Simulation summary

Task: estimate the optB88-vdW//rev-vdW-DF2 result for the reaction MoCp(CO)2(NO)* + O* → Mo(cyclo[CCHCHCHCH])(CO)2(NO)* + OH* on Mo(321) (remark: the same calculation in rev-vdW-DF2 missed its lab check).
Answer: E<sub>a</sub> relative to separately adsorbed reactants 2.12 eV

Task: estimate the r2SCAN+rVV10//rev-vdW-DF2 result for the reaction Ru(C6H6)* + O* → Ru(cyclo[CCHCHCHCHCH])* + OH* on Ru(10-15) (remark: the same calculation in rev-vdW-DF2 missed its lab check).
Answer: E<sub>a</sub> relative to separately adsorbed reactants 1.82 eV